With HISS, we obtain for triclinic Th2NAsO (P1) a calculated electronic band gap of 1.55 eV.
Calculations on orthorhombic GaAlSe3 (gallium aluminum selenide) (Cmc21) (uniaxially strained by +2% along [001]) with BEEF-vdW (remark: doubtful: it relaxed to a cell whose proportions differ from the given one's by over 8%) yield a directionally averaged hole effective mass (harmonic mean) of 0.713 m₀, an E_strain of 1.682 meV/atom and an axial stress under uniaxial loading (tensile positive) of 1.505 GPa.